Calculated properties

crystal; space group; system; theory; remark; result; observed
FePt₂Co₆ intermetallic; C2/m; -; DFT-r2SCAN; -; net moment 1.66 μB per atom; -
RuPtAgAl intermetallic; F4̄3m; -; DFT-HSE06; -; "density of states within about 0.2 eV of the Fermi level 0.518 states/eV per atom; spin polarisation near the Fermi level -44.66 %; largest spin moment on one atom 1.762 μB"; -
ordered CaGe₂Se₁.₅S₁.₅; P2/m; -; DFT-PBEsol; doubtful; "mean electronic relative permittivity 14.66; long-wavelength refractive index (mean over directions) 3.829"; -
Mo5V3; Cmmm; -; MACE-MPA-0 (machine-learned potential); -; volume 14.9 Å³ per atom; -
Ga₂AlN₂As; P6₃mc; -; rev-vdW-DF2; -; energy of formation -0.26 eV per atom; -
LiCaCl3; Cmc21; +1.12% shear strain between [001] and [010]; HSE06+D3; -; "computed smallest direct gap 6.907 eV; energy relative to the unstrained cell 0.138 meV/atom; shear stress 0.163 GPa"; -
Ni2AgIr4; Imm2; -; PET-OMat-S (machine-learned potential); -; "shear modulus (Hill average) 103.0 GPa; Young's modulus (Hill average) 267.2 GPa; Poisson's ratio (Hill average) 0.298; longitudinal speed of sound in a polycrystal 4.607 km/s; transverse speed of sound in a polycrystal 2.472 km/s; elastic Debye temperature 341.0 K"; -
α-PbF2; Pnma; -; DD-RSH-CAM; -; computed band gap 7.10 eV; PbF2 (cubic, Fm-3m): band gap 5.0 eV